Computed values

Crystal, Space group, System, Method, Remark, Result, experimental value
MgBe2S3, Cc, "S vacancy, site 4a at 0.36 0.23 0.63", DD-RSH-CAM, further charges may be stable, transition level above valence band (+2/+1) 2.77 eV; transition level below conduction band (+2/+1) 2.11 eV; transition level above valence band (+1/0) 3.06 eV; transition level below conduction band (+1/0) 1.82 eV; transition level above valence band (0/-1) 4.70 eV; transition level below conduction band (0/-1) 0.18 eV, -
Li2Rb2SiO4, P-1, "Li_Si, under the most favorable growth conditions for the defect", r2SCAN with HSE06 band edges, further charges may be stable, formation energy with Fermi level at valence band top (charge 0) 2.50 eV; formation energy with Fermi level at valence band top (charge -1) 4.40 eV; formation energy with Fermi level at valence band top (charge -2) 7.77 eV; formation energy with Fermi level at valence band top (charge -3) 11.87 eV, -
IrSr2 (111) surface, Fm-3m, "outermost layer Sr, subsurface Ir", r2SCAN, -, surface energy 0.54 J/m2, -
cubic Mo4GaS8, -, "neutral Vac_Ga, Ga-rich", r2SCAN, -, unrelaxed formation energy 3.81 eV; change of net moment -3 μB, -
Pd7Fe (110) surface, Fm-3m, "outermost layer FePd3, subsurface 4 Pd", r2SCAN, -, work function 4.54 eV, -
CdKCl3 (101) surface, Pnma, "outermost layer Cl, subsurface K, from the bulk band edges", HSE06, -, electron affinity 3.01 eV, -
Cs2GeSe3, C2/m, -, r2SCAN+rVV10, -, nearest neighbours (Ge–Se) 2.30 Å; nearest neighbours (Cs–Se) 3.51 Å, -
AlGaZn3Se6 (11-20) surface, R3, "outermost layer Zn2Se2 (out of Zn2Se3), subsurface GaAlSe3, from the bulk band edges", HSE06, -, ionization energy 6.35 eV, -
thortveitite-type In2Si2O7, -, -, r2SCAN, -, energy above hull 0.0 meV/atom; cohesive energy 5.60 eV/atom; density 5.01 g/cm³, density 5112 kg/m³
MgCaSrSbAs, Cmc21, "C_As, under the most favorable growth conditions for the defect", r2SCAN+rVV10 with HSE06 band edges, -, formation energy with Fermi level in mid gap 2.32 eV, -
PuLi2I6, P-31m, -, r2SCAN+rVV10, -, exfoliation energy 12.1 meV/Å²; exfoliation energy 63 meV/atom; layer ionisation energy 6.73 eV, -
AlMg2AgSe4 (101) surface, I-42m, "outermost layer half a plane of Ag, subsurface Se", r2SCAN+rVV10, -, surface energy 0.64 J/m2, -